First-principles data

According to r²SCAN, an In atom (neighbours O at 2.09, 2.12, 2.15, 2.17 and 2.21 Å; nearest metal Ga at 3.00 Å; 2.11 Å from the defect) at an O vacancy (charge +1; the missing O was bonded to 1 In, 1 Ga and 2 Zn; nearest metals Ga at 1.6 Å, In at 2.1 Å, Zn at 2.5 Å, Zn at 2.5 Å and Zn at 3.7 Å) in melt-quenched amorphous InGaZnO4 (quench rate 3 K/ps) (remark: a learned potential made the glass; this form is never the stable one in HSE06) has a net s spin on the atom (in its PAW sphere) of 0.010 electrons, a net p spin on the atom (in its PAW sphere) of 0.011 electrons and a net d spin on the atom (in its PAW sphere) of 0.009 electrons.